C3H3IN2O3 (P21/m), at 3 GPa by r2SCAN+D3(BJ) → longest distance from H to its first shell of neighbours 1.088 Å, change in volume -15.76 %
C₁₂H₁₂N₂Te₂ (P1̄, No. 2), +2.4% uniaxial deformation along [001] by r2SCAN+D3(BJ) → longest distance from H to its first shell of neighbours 1.094 Å
C₇H₅Br₂NO₂ (P1̄, No. 2), -1% uniaxial deformation along [001] by r2SCAN+D3(BJ) → longest distance from H to its first shell of neighbours 1.088 Å
C₄H₄As₈ (P2₁/c, No. 14), under an applied pressure of 4 GPa by DFT (r2SCAN) → longest distance from H to its first shell of neighbours 1.088 Å, change in volume -19.27 %